Computed values

compound; space group; method; V/N [Å³ per atom]
barium tungsten oxide BaWO₄; I4₁/amd; PBEsol; 18.9
Ca4Cu4Sb3As; I4mm; r2SCAN; 22.1